Calculated properties

compound, space group, system, method, CBM depth below vacuum [eV]
Rb2NbO3F, I4mm, "(100) facet, 6.0 Å film", r²SCAN+D3(BJ), 2.89
AuGaTe2, Ibam, "2D form, 1 layer", SCAN, 4.14
BaZnOS, Pca21, "(100) surface, 12.5 Å film", vdW-DF3-opt1, 2.60
Ge2Bi2S5, P-3m1, "2D form, 2 layers", r²SCAN+rVV10, 5.04